DFT results

Calculations on orthorhombic RhAsO [P212121] with DFT (PBE) yield a formation energy of -0.55 eV/atom.
With optB86b-vdW, we obtain for monoclinic Sn2NBr [C2/c] a formation energy of -0.24 eV/atom.